First-principles data

HfSi5Ge6 [C2, no. 5]; SevenNet-l3i5 (machine-learned potential); incompressibility: 73 GPa
Cr2RuB2 [Cmcm, no. 63]; PBE; atomic volume: 9.6 Å^3/atom
ordered HfGe0.5Si0.5O4 [C2/m, no. 12]; PBE; average electron effective mass: 0.39 m0
rutile titanium dioxide [P42/mnm, no. 136]; PBEsol; density ρ: 4.274 g/cm^3; mean nearest-neighbour distance: 1.943 Å; lattice parameter along the a axis: 4.594 Å; lattice parameter c: 2.940 Å; shortest interatomic distance involving Ti: 1.943 Å; vs lab value: density = 4.26 g/cm³ (rutile, specific gravity), a = 4.584, c = 2.953 Å (rutile)